Calculated properties

compound; space group; theory; minimum Al–C interatomic distance [Å]; minimum La–C interatomic distance [Å]
Al2LaC2; P-3m1; r²SCAN; 2.07; 2.85